Simulation summary

PBEsol predicts that Si: the Si(001) surface with 1 N, 2 O and 2 H added, structure 76a547 has an energy from the start of -0.61 eV.